Computed values

* erbium rhodium silicide Er2Rh3Si [#166]: DFT (PBEsol) shear elastic modulus 66 GPa, tensile modulus 174 GPa